DFT results

CH3CH2OH* → CH2CH2OH* + H* on Mo(110) already carrying 5.3 × 10¹⁴ Br adatoms/cm², 1.12 nm² cell
functional: harmonic transition-state theory on r2SCAN+rVV10//rev-vdW-DF2
remark: the same calculation in rev-vdW-DF2 missed its lab check on clean surfaces' barriers; any barrier to entering the layer is left out
log10 of the unblocked reaction probability per gas-surface encounter at 300 °C (no blocking by the layer): -5.3

splitting of surface-bound C2H2 into 2 surface-bound CH fragments on the (111) face of rhodium already carrying 6.0 CO per square nanometer, 1.01 nm² cell
functional: harmonic transition-state theory on r2SCAN+rVV10//rev-vdW-DF2
remark: the same calculation in rev-vdW-DF2 missed its lab check on clean surfaces' barriers; any barrier to entering the layer is left out; the slab's lower magnetic state isn't used
log10 of the unblocked reaction probability per gas-surface encounter at 300 °C (no blocking by the layer): 0.0

the reaction Ru(C6H6)(chd)* → Ru(cyclo[CH2CHCHCHCHCH])(C6H6)* + H* on Ru(0001) precovered with 3.8 NH per nm², 1.59 nm² cell, chd: 1,3-cyclohexadiene
functional: harmonic transition-state theory on RPBE//rev-vdW-DF2
remark: any barrier to entering the layer is left out; may be too fast, as any rise to the separated fragments isn't counted
log10 of the unblocked reaction probability per gas-surface encounter at 300 °C (no blocking by the layer): -18.3